We ran DFT-HSE06 on GdCo2IrPt2 (Imma, orthorhombic) (remark: doubtful: the cell isn't fully relaxed) and found that its calculated band gap is 0.00 eV.
We ran revTPSS on Pd3Cd (R-3m, rhombohedral) and found that its calculated band gap is 0.00 eV.
When AgHg2InSe4 (I-42m, tetragonal) ((001)-plane biaxial strain: -1%) is calculated with DFT-HSE06, the calculated band gap is 0.43 eV.
When CaAu3B (P4mm, tetragonal) is calculated with DFT-HSE06, the calculated band gap is 0.00 eV.
When In5N2AsSb2 (R3m, rhombohedral) is calculated with DFT-HSE06, the calculated band gap is 0.00 eV.
We ran r2SCAN+rVV10 on Pt3Au2 (P-3m1, trigonal) ((11-20) plane strained biaxially by +3%, remaining dimensions unchanged) and found that its calculated band gap is 0.00 eV.
We ran r2SCAN+SOC on SrCuPb (I41md, tetragonal) (keeping the SrCuGe lattice) and found that its calculated band gap is 0.00 eV.
When TiNbZn2 (P4/mmm, tetragonal) (-1% [100] uniaxial strain) is calculated with HSE12, the calculated band gap is 0.00 eV.